Simulation summary

Compound; Space group; Case; Method; Remark; Isotropic component of the ¹⁷⁷Hf hyperfine tensor [MHz]; Dipolar ¹⁷⁷Hf hyperfine coupling constant T (A∥ = a_iso + 2T) [MHz]
monoclinic HfO₂; P2₁/c, no. 14; defect pair of a Ta dopant on a Hf site and a La dopant on a Hf site, charge -1, spin 1/2, about C1 symmetry, nucleus: Hf with 7 O at 2.06 to 2.26 Å, 3.41 Å from the atom with the most spin; PBEsol on HSE06 geometries; "hardly checked against measurements for such a metal; the isotropic part lacks core polarization"; 12.6; 0.53